{"formula": "Tc (101̄0)/Au (110) junction", "xc": "r2SCAN+rVV10", "work of separation [J/m²]": 3.26, "shortest distance across [Å]": 2.61, "contact potential [eV]": -0.341}
{"formula": "Au (110)/Bi₄Si₃O₁₂ (110) junction", "xc": "r2SCAN+rVV10", "remark": "this method failed a lab check: work of separation", "work of separation [J/m²]": 0.701}
{"formula": "InSb (110)/NaCl (100) junction", "xc": "r2SCAN+rVV10", "work of separation [J/m²]": 0.172, "shortest distance across [Å]": 3.32, "interface dipole [eV]": 0.0656}
{"formula": "Ar (111) on a tetragonal HfO₂ (101) substrate", "xc": "r2SCAN+rVV10 with HSE06 band edges", "valence offset (film less substrate) [eV]": -2.93, "conduction offset (film less substrate) [eV]": 1.18}
{"formula": "Fm-3m KCl(110) on I-42d MgGeAs2(100), fit 3", "xc": "r2SCAN+rVV10 with HSE06 band edges", "valence offset (film less substrate) [eV]": -3.60, "conduction offset (film less substrate) [eV]": 1.48}
{"formula": "ZrSe₃ (001) on a CeO₂ (110) substrate", "xc": "r2SCAN+rVV10 with HSE06 band edges", "valence offset (film less substrate) [eV]": 0.285, "conduction offset (film less substrate) [eV]": -2.25}
{"formula": "I-42d ZnSnP2(110) on Fd-3m Si(100), fit 4", "xc": "r2SCAN+rVV10", "work of separation [J/m²]": 1.70, "shortest distance across [Å]": 2.24, "interface dipole [eV]": 0.113}
{"formula": "LiC (101)/WSe₂ (0001) junction", "xc": "r2SCAN+rVV10", "work of separation [J/m²]": 0.278, "shortest distance across [Å]": 3.02, "interface dipole [eV]": -0.239}
{"formula": "TiO₂ (112) (I4₁/amd) on an InGaP₂ (112) [zincblende (110)] substrate", "xc": "r2SCAN+rVV10 with HSE06 band edges", "valence offset (film less substrate) [eV]": -2.40, "conduction offset (film less substrate) [eV]": -0.592}
{"formula": "InSe/In2Se3-oct bilayer", "xc": "r2SCAN+rVV10 with HSE06 band edges", "electron barrier from the lower sheet into the upper [eV]": 1.21}
{"formula": "Fe (110)/CdTe (110) junction, fit 2", "xc": "r2SCAN+rVV10", "remark": "this method failed a lab check: work of separation", "work of separation [J/m²]": 1.56}
{"formula": "interface of In₀.₂₅Al₀.₆₂₅Ga₀.₁₂₅Sb with In₀.₈₇₅Al₀.₁₂₅As₀.₅₆₂₅Sb₀.₄₃₇₅, pseudomorphic on InAs₀.₅₆₂₅Sb₀.₄₃₇₅(110)", "xc": "HSE06+SOC", "electron barrier from the first layer into the second [eV]": -1.08, "hole barrier from the first layer into the second [eV]": 0.0492, "calculated first layer's gap [eV]": 1.18, "calculated second layer's gap [eV]": 0.147}
{"formula": "Fm-3m TiN(100) on I-42d CuAlTe2(001)", "xc": "r2SCAN+rVV10", "shortest distance across [Å]": 2.98, "interface dipole [eV]": -2.09}
{"formula": "I41/amd YPO4(100) on F-43m NbRuSb(110)", "xc": "r2SCAN+rVV10 with HSE06 band edges", "valence offset (film less substrate) [eV]": -4.34, "conduction offset (film less substrate) [eV]": 2.54}
{"formula": "In0.1875Al0.125Ga0.6875As0.6875P0.3125/In0.4375Ga0.5625As0.8125P0.1875 on GaAs(001)", "xc": "HSE06+SOC", "electron barrier from the first layer into the second [eV]": -0.354, "hole barrier from the first layer into the second [eV]": -0.248, "calculated first layer's gap [eV]": 1.59, "calculated second layer's gap [eV]": 0.985}
{"formula": "TiW (111) [bcc (111)] on RbHoS₂ (101̄4)", "xc": "r2SCAN+rVV10 with HSE06 band edges", "remark": "this method failed a lab check: a barrier's change between two metals on one substrate; 4f levels left out", "electron barrier [eV]": 0.610, "hole barrier [eV]": 2.55}